{"compound": "Au₃Mn", "space_group": "No. 139", "system": "(100) surface, 6.0 Å film", "method": "PBEsol+DMFT", "largest lasting moment of a d shell in the paramagnet [μB]": 4.047, "largest instantaneous moment of a d shell [μB]": 4.105}
{"compound": "SrAg3Se3", "space_group": "R-3", "system": "Bi substituting for Ag, 1 in 12", "method": "r²SCAN", "lattice constant a [Å]": 7.606, "lattice constant c [Å]": 22.42, "mean distance from the doped site to its 7 nearest neighbours [Å]": 3.081, "change in volume per atom [%]": 3.945}